DFT results

## monoclinic strontium zinc chloride (SrZnCl₄) (space group C2/c, no. 15), In substitutional on Zn, on 1 of 4 sublattice sites
PBEsol results
lattice constant a: 9.296 Å
lattice constant b: 14.23 Å
lattice constant c: 6.568 Å
mean distance from the doped site to its 4 nearest neighbours: 2.591 Å
change in volume per atom: 3.640 %